Calculations on HfZrTi2Te8 (hafnium zirconium titanium telluride) (C2/m) with r2SCAN+D3(BJ) yield an energy of mixing from ZrTiTe4 and HfTiTe4 in the P2/m structure of 0.122 meV/atom.